formula; space group; theory; remark; MLIP energy of adjacent coadsorbed H2O fragments (MLIP-relaxed structures) [eV]
TaVO5(100) surface; P4/n; PET-MAD, on structures that it relaxed and DFT didn't; on (100), O next to Ta, H to O; -1.01